First-principles data

Within r2SCAN, magnesium platinum boride (Mg2Pt6B) [#225] is found to have a DOS near E_F (about ±0.4 eV) of 0.484 states/eV per atom.

Within HSE06, a neutral vacancy on the Pt sublattice (next to 4 Mg and 5 Sc) in Mg-Sc-Pt compound MgSc3Pt2 [#26] (simulation box of 24 atoms) is found to have a DOS near E_F (about ±0.4 eV) of 0.678 states/eV per atom.

gadolinium nickel silicide (GdNi4Si) [#65] was studied in r2SCAN, where its DOS near E_F (about ±0.4 eV) equals 0.593 states/eV per atom, its degree of spin polarisation around E_F equals 6.66 %, its VRH shear modulus G equals 75.86 GPa, its Young's modulus (Voigt–Reuss–Hill average) equals 197.5 GPa, its largest on-site spin moment equals 7.072 μB and its isotropic Poisson ratio (VRH) equals 0.302.

W at the Zr position in hafnium zirconium nickel germanide (HfZrNi2Ge4) [#99] (1/4 substitution) was studied in PBEsol, where its DOS near E_F (about ±0.4 eV) equals 0.615 states/eV per atom.

Within r2SCAN+SOC, a neutral vacancy on the Ti sublattice (site 2 of 5) in Ti-Zn-Ga compound Ti12ZnGa3 [#123] (simulation box of 32 atoms) is found to have a DOS near E_F (about ±0.4 eV) of 1.061 states/eV per atom.

A neutral Zn vacancy (site 1 of 3) in LaZn4 [Cmcm] (30-atom cell) was studied in r2SCAN+SOC, where its DOS near E_F (about ±0.4 eV) equals 0.584 states/eV per atom.

Within WC, yttrium tantalum germanide (YTaGe) [#139] is found to have a DOS near E_F (about ±0.4 eV) of 0.879 states/eV per atom.

Within HSE06, S at the O position (next to 1 Ir) in lanthanum iridium oxide (La2IrO5) [#82] (1/20 substitution) is found to have a DOS near E_F (about ±0.4 eV) of 0.003 states/eV per atom, a net spin magnetisation per cell of 0.000 μB and a largest on-site spin moment of 1.407 μB.

the Sc-Rh-In compound ScRhIn5 [#123] was studied in HSE03, where its DOS near E_F (about ±0.4 eV) equals 0.298 states/eV per atom.

Within r2SCAN, BaMg2AgSi [Fmm2] is found to have a DOS near E_F (about ±0.4 eV) of 0.423 states/eV per atom.

A neutral La interstitial in La-Ir-Pd-Sn compound La3IrPd2Sn3 [#189] (simulation box of 27 atoms) was studied in r2SCAN+SOC, where its DOS near E_F (about ±0.4 eV) equals 0.438 states/eV per atom.

Within r2SCAN+D3(BJ)-ATM, neutral interstitial H in calcium nitride (Ca3N) [#193] (simulation box of 24 atoms) is found to have a DOS near E_F (about ±0.4 eV) of 0.446 states/eV per atom.

Within r2SCAN, the Sr-Ag-In compound Sr3Ag8In3 [#12] is found to have a DOS near E_F (about ±0.4 eV) of 0.431 states/eV per atom.

Within optPBE-vdW, Ge at the In position in Ca-Cu-In-Ga compound Ca2Cu3InGa4 [#115] (1/4 substitution) is found to have a DOS near E_F (about ±0.4 eV) of 0.382 states/eV per atom.

Fe at the Al position (site 2 of 2) in V8Al4CN3 [#164] (doped with 25% iron) was studied in PBEsol+SOC, where its DOS near E_F (about ±0.4 eV) equals 0.711 states/eV per atom, its net spin magnetisation per cell equals 1.124 μB, its largest on-site spin moment equals 1.694 μB and its max. abs. orbital moment on a single atom equals 0.071 μB.

zirconium tantalum molybdenum sulfide (ZrTaMo2S8) [#187] was studied in r2SCAN+rVV10, where its DOS near E_F (about ±0.4 eV) equals 0.285 states/eV per atom.

Within HSE06, the Mn-Pt-Zn compound MnPt6Zn5 [#65] (remark: not the ground state) is found to have a DOS near E_F (about ±0.4 eV) of 0.192 states/eV per atom, a degree of spin polarisation around E_F of -3.18 % and a largest on-site spin moment of 4.308 μB.

Ga at the Cu position in Cu-Sn compound Cu3Sn [#194] (1/18 substitution) was studied in SG4, where its DOS near E_F (about ±0.4 eV) equals 0.252 states/eV per atom.

Within HSE06, Ga substituting for Cu (next to 2 Ag, 6 Cu and 4 Pd) in Pd2AgCu5 [I4/mmm] (1 in 20) is found to have a DOS near E_F (about ±0.4 eV) of 0.210 states/eV per atom.

Within HSE06, Ga substituting for Si in LaAu6Si2 [P4/mmm] (1 in 8) is found to have a DOS near E_F (about ±0.4 eV) of 0.289 states/eV per atom.

A neutral Ga interstitial in Pd-Ga-Al compound Pd6Ga8Al [#148] (simulation box of 30 atoms) was studied in PBEsol, where its DOS near E_F (about ±0.4 eV) equals 0.259 states/eV per atom.

Mg2CdY3Au2Ag [#38] was studied in LDA, where its DOS near E_F (about ±0.4 eV) equals 0.739 states/eV per atom.

YTi2Pd9 [P4/mmm] was studied in v2-sregTM, where its DOS near E_F (about ±0.4 eV) equals 0.311 states/eV per atom.

calcium cobalt platinum silicide (Ca2CoPt3Si4) [#115] was studied in r2SCAN, where its DOS near E_F (about ±0.4 eV) equals 0.410 states/eV per atom, its degree of spin polarisation around E_F equals 2.36 % and its largest on-site spin moment equals 0.998 μB.